CH3CO adsorbate on Ni(111) by rev-vdW-DF2 -> shortest interfacial C–Ni bond, adsorbate C to surface Ni 1.97 Å, shortest interfacial O–Ni bond, adsorbate O to surface Ni 1.93 Å, length of the C–H bond in the adsorbed state 1.10 Å, internal C-C bond length of the adsorbate 1.51 Å, length of the C–O bond in the adsorbed state 1.29 Å